Mg₅₄Ag₁₇ (Immm, No. 71) by DFT-r2SCAN => R(450 nm) 83 %, R(550 nm) 82 %, R(633 nm) 82 %, R(650 nm) 82 %
GdRuO₃ perovskite by DFT-r2SCAN => bulk modulus 203 GPa
Cs2SiOS2 (P-1) by r²SCAN+rVV10 => number of 5p electrons per cesium atom in filled states 6.0, occupied Cs 5p band center relative to the valence band maximum -7.45 eV, number of 3p electrons per silicon atom in filled states 1.5, occupied Si 3p band center relative to the valence band maximum -5.44 eV, number of 2p electrons per oxygen atom in filled states 5.1, occupied O 2p band center relative to the valence band maximum -4.06 eV
C₁₆H₁₆Cl₂N₂O₃ (P1̄, No. 2) by r²SCAN+rVV10 => number of 2p electrons per nitrogen atom in filled states 3.4, occupied N 2p band center relative to the valence band maximum -5.27 eV, number of 3p electrons per chlorine atom in filled states 5.1, occupied Cl 3p band center relative to the valence band maximum -3.47 eV